DFT results

Formula; System; Method; Remark; Result
PH3 molecule adsorbed on the bare (001) facet of W2N in the tetragonal β-Mo2N structure; coverage 0.68 per nm², reacted: split into P (on W) and 3 × H (on W), 3 P-H bonds opened; vdW-DF2; "the same calculation in r2SCAN+rVV10 missed its lab check; the surface is metastable, as it has a lower form; other products may be lower"; reactive adsorption energy from the gas (negative if exothermic) -2.84 eV
substitutional W on the Hf site near the interface of amorphous HfO2 on monolayer WS2; 2.2 Å into the amorphous HfO2 from interface 1, at a site bonded to 7 O; HSE06+D3(BJ); "one site in one model; its depth differs with its charge"; "net spin moment (charge state +2) 0.00 μB; length of the W atom's shortest bond, to O (charge state +2) 1.770 Å; intrinsic atomic orbital (IAO) charge of the W atom (charge state +2) 2.00 e"
2H-WSe2 (P63/mmc) with Te on 6.25% of the Se sites (2.0×10²¹ cm⁻³); bulk layered crystal, periodic array of neutral dopants, at the undoped r2SCAN+rVV10 lattice, no spin-orbit coupling; HSE06 on r2SCAN+rVV10 geometries; not checked against measurements; "energy of the conduction valley at 0.25 of the way from K to H relative to the band edge (undoped host) 0.259 eV; change on doping in the energy of the conduction valley at 0.25 of the way from K to H relative to the band edge 0.093 eV; depth of the valence valley at K below the valence band edge (undoped host) 0.192 eV; change on doping in the depth of the valence valley at K below the valence band edge -0.020 eV"
AlP (space group F-43m) doped with Se to 1.5×10²¹ cm⁻³ (6.25% substitution of P); periodic array of neutral dopants, at the undoped r2SCAN lattice, no spin-orbit coupling; HSE06 on r2SCAN geometries; not checked against measurements; Fermi level above the conduction band edge 0.514 eV
H2* → 2 H* on Si-terminated tetragonal MoSi2(112) with 8.1 Cl atoms per nm² preadsorbed; 1.24 nm² cell; rev-vdW-DF2; "this method missed its lab check on clean surfaces' barriers; the layer has a lower arrangement that the search missed; the surface itself rearranges; counts from the reactant's rearranged layer; may include a further rebuilding of the surface; DFT didn't follow the whole path; it binds differently on the clean surface"; energy of the transition state less that on the clean surface, both relative to the gas 0.15 eV
Si2Cl6 adsorbed on Si-terminated Mo3Si(110) precovered with 5.2 I per nm²; 1.35 nm² cell; r2SCAN+rVV10//rev-vdW-DF2; the same calculation in rev-vdW-DF2 missed its lab check on clean surfaces; adsorption energy (negative if bound) -0.66 eV
N on O's site in amorphous In-Ga oxide (In:Ga = 1:5); at an O site originally bonded to Ga at 1.84 Å, Ga at 1.85 Å, Ga at 2.14 Å; DD-PBE0; "a learned potential made the glass; not checked against measurements, and a related check on crystals missed; one site in one model"; "transition level below conduction band (+1/-1) 1.36 eV; transition level above valence band (+1/-1) 3.04 eV"
CC(O)O(a) → CO2(a) + C(a) on the iridium (100) surface; -; RPBE//rev-vdW-DF2; not checked against measurements; reaction energy (each species adsorbed separately) -0.15 eV